orthorhombic Ni₂Si in Pnma, interstitial bromine atom, Br_Si plus the kicked-out Si atom, p_HBr = p_H₂ = 1 bar, competing compounds not considered by RPBE on rescaled r²SCAN geometries (remark: not checked against measurements; the whole cell distorts with the interstitial, so it may depend much on the cell's size; the small cell strains the interstitial, raising its energy) -> log10 of the bromine solubility (atoms per host atom) at 100 °C -107.6, log10 of the bromine solubility (atoms per host atom) at 400 °C -61.9, log10 of the bromine solubility (atoms per host atom) at 800 °C -40.6
cubic AuAl₂ in Fm3̄m, interstitial bromine atom, p(Br₂) = 1 bar, compound formation neglected by r²SCAN+rVV10 on rescaled r²SCAN geometries (remark: not checked against measurements; the lowest interstitial has a host atom off its site, which may take a high barrier to reach; in the undisturbed crystal it would dissolve less, bind to vacancies much more strongly and perhaps move faster) -> log10 of the bromine solubility (atoms per host atom) at 100 °C -42.1, log10 of the bromine solubility (atoms per host atom) at 400 °C -25.0, log10 of the bromine solubility (atoms per host atom) at 800 °C -17.0
tetragonal TiAl₃ in I4/mmm, interstitial bromine atom, Br_Al plus the kicked-out Al atom, p_HBr = p_H₂ = 1 bar, competing compounds not considered by PBEsol on rescaled r²SCAN geometries (remark: not checked against measurements) -> log10 of the bromine solubility (atoms per host atom) at 100 °C -69.4, log10 of the bromine solubility (atoms per host atom) at 400 °C -40.5, log10 of the bromine solubility (atoms per host atom) at 800 °C -27.0
cubic W in Pm3̄n, interstitial bromine atom, p(Br₂) = 1 bar, compound formation neglected by r²SCAN (remark: not checked against measurements) -> log10 of the bromine solubility (atoms per host atom) at 100 °C -130.2, log10 of the bromine solubility (atoms per host atom) at 400 °C -74.6, log10 of the bromine solubility (atoms per host atom) at 800 °C -48.7
IrSi in Pnma, interstitial Br, Br takes a site of Si and pushes that atom out, under 1 bar of Br2, if no compound forms by PBEsol on rescaled r²SCAN geometries (remark: not checked against measurements; the lowest interstitial has a host atom off its site, which may take a high barrier to reach; the small cell strains the interstitial, raising its energy) -> log10 of the bromine solubility (atoms per host atom) at 100 °C -80.3, log10 of the bromine solubility (atoms per host atom) at 400 °C -46.5, log10 of the bromine solubility (atoms per host atom) at 800 °C -30.8
cubic Ta in Im3̄m, one bromine atom captured by a single vacancy, vacancies in thermal equilibrium, Br₂ partial pressure of 1 bar, neglecting compound formation by PBEsol on rescaled r²SCAN geometries (remark: not checked against measurements) -> log10 of the bromine solubility (atoms per host atom) at 100 °C -28.4, log10 of the bromine solubility (atoms per host atom) at 400 °C -17.0, log10 of the bromine solubility (atoms per host atom) at 800 °C -11.7
cubic TaC in Fm3̄m, interstitial bromine atom, Br on the C site with the host atom pushed off it, p(Br₂) = 1 bar, assuming no compound formation by r²SCAN (remark: not checked against measurements; the small cell strains the interstitial, raising its energy) -> log10 of the bromine solubility (atoms per host atom) at 100 °C -145.9, log10 of the bromine solubility (atoms per host atom) at 400 °C -82.8, log10 of the bromine solubility (atoms per host atom) at 800 °C -53.5
cubic IrAl in Pm3̄m, interstitial bromine atom, p(Br₂) = 1 bar, compound formation neglected by PBEsol on rescaled r²SCAN geometries (remark: not checked against measurements; the real crystal is probably full of vacancies, unlike this ideal one; the small cell strains the interstitial, raising its energy) -> log10 of the bromine solubility (atoms per host atom) at 100 °C -141.3, log10 of the bromine solubility (atoms per host atom) at 400 °C -80.2, log10 of the bromine solubility (atoms per host atom) at 800 °C -51.8